First-principles data

compound & space group & case & theory & maximum S²σ/τ at room temperature [×10¹⁰ W/(m K² s)] & maximum S²σ/τ at 600 K [×10¹⁰ W/(m K² s)] & maximum S²σ/τ at 900 K [×10¹⁰ W/(m K² s)] \\
\hline
KAlP4O12 & C2/m & electrons & HSE06 + SOC & 3.0 & 8.7 & 15 \\
Ba6AsP3 & R3 & electrons & r2SCAN + SOC & 2.3 & 6.0 & 11 \\